DFT results

According to LDA, the antipolar Pbca phase of Hf0.5Zr0.5O2 with Mg and Ta substituted on 6.25% and 12.5% of the cation sites, respectively (fully relaxed Hf13Zr13Ta4Mg2O64 supercell, one special quasi-random structure) (remark: not checked against measurements) has an energy difference from the polar Pca2_1 phase, E − E(Pca2_1) of -11.6 meV per formula unit.
At the rev-vdW-DF2 level, Al(CH3CH(CH2)CH3)3Cl adsorbed on Al/Cu-terminated η2-CuAl(001) (axes b < c < a) shows a nearest-neighbour C_ads–Al_surf distance of 2.51 angstrom, a nearest-neighbour Cl_ads–Al_surf distance of 2.31 angstrom, a d_max(Al-C) within the adsorbate of 2.05 angstrom, a longest C-C bond length in the adsorbate of 1.54 angstrom and a r(Al–Cl) within the adsorbate of 2.40 angstrom.
At the r²SCAN level, an N dangling bond (backed by three Si) with added F near the interface of Si3N4 on Si(111) (5.1 Å into the amorphous Si3N4 from interface 1) (remark: one site in one model; the site was built around H, so may be tight; a lower structure may be missing; not checked against measurements) shows an Eb (>0 bound) vs. interstitial F at 5.2 Å in a-Si3N4, EF = E_VBM(Si) of -2.43 eV, an EB for F relative to F_i 5.2 Å into a-Si3N4 (EF at Si midgap, EB > 0 bound) of -3.19 eV and an EB for F relative to F_i 5.2 Å into a-Si3N4 (EF at Si CBM, EB > 0 bound) of -3.95 eV.
At the r²SCAN+rVV10//rev-vdW-DF2 level, H/NiSi2(111) (adatom, Si-terminated surface, preadsorbed I at 6.9 nm⁻²) (cell cross-section 1.15 nm^2) (remark: the same calculation in rev-vdW-DF2 missed its lab check on clean surfaces) shows a ΔE_form, H2(g) reference of -0.42 eV and an adsorption energy penalty vs. the clean surface (positive = weaker binding) of 0.00 eV.
At the HSE06 level, extra O atom at an interstitial site near the amorphous Al2O3/amorphous In3GaZn2O8 interface (within amorphous Al2O3, 1.3 Å off interface 1, attached to 2 O in charge state q = +2, to 3 Al in charge state q = -2) (remark: one site in one model; a metastable level; the defect moves or rebonds away from this site; its depth differs with its charge; this method missed its lab check; includes rebonding) shows a vertical charge transition level above the VBM of amorphous In3GaZn2O8 (charge -1 → -2) of 2.98 eV, a relaxation energy after the vertical transition from charge -1 to -2 of 1.62 eV and a mass-weighted displacement ΔQ between charge states -1 and -2 of 4.5 amu^½ Å.
According to HSE06, Pd on Zr's site in monoclinic ZrO2 (P21/c) (charge +1, spin 1/2, about C1 symmetry, nucleus: O with 1 Pd at 2.00 Å and 2 Zr at 2.36 to 2.39 Å, with the most spin) (remark: a lower, rearranged state exists) has a ¹⁷O hyperfine coupling (Axx + Ayy + Azz)/3 of -56.4 MHz, a ¹⁷O dipolar hyperfine coupling T (A∥ = a_iso + 2T) of -127 MHz, an e²qQ/h for ¹⁷O of -12.6 MHz, a quadrupole asymmetry parameter of 0.84, a spin density integrated over the atom's Voronoi cell of 0.878 electrons and a s-projected spin magnetization within the atom's PAW sphere of 0.013 electrons.
According to PBEsol on r²SCAN geometries, vacancy-mediated migration of Cr in tungsten carbide (P-6m2, hexagonal) (replacing tungsten, with a tungsten-site vacancy as its partner) (remark: not checked against measurements; activation energies built on it missed their lab check) has an Em in the (001) plane of 3.94 eV, an upper bound on the migration barrier for three-dimensional diffusion of 4.25 eV and an energy of the highest solute–vacancy exchange transition state above the lowest-energy solute–vacancy pair of 3.24 eV.
At the r²SCAN+rVV10 level, the reaction Si-Si + HCl → Si-Cl + H-Si of one molecule with one Si-Si bond in Si52N56H16 model of Si-rich a-SiN:H with 13% hydrogen content (in the reacted configuration of a chosen 2.44 Å Si–Si bond whose attacked Si is bonded to 3 N and 1 Si and whose leaving Si is bonded to 3 N and 1 Si at 90°, 114° and 119° to it) (remark: the glass is a bond-switching model) shows a net Bader charge of the silicon atom under attack of 3.02 e, a Bader charge of the leaving silicon of 3.00 e, a q_Bader(Cl of the molecule) of -0.77 e and a net Bader charge on the transferring H of -0.71 e.